Simulation summary

monoclinic ZrO2 in P21/c, interstitial H next to interstitial H, charge -1, spin 1/2, about C1 symmetry, nucleus: Zr with 7 O at 2.05 to 2.28 Å, 5.72 Å from the atom with the most spin; DD-PBE0 on HSE06 geometries (remark: not checked against measurements; this charge is never the stable one); C_Q(⁹¹Zr) -23.8 MHz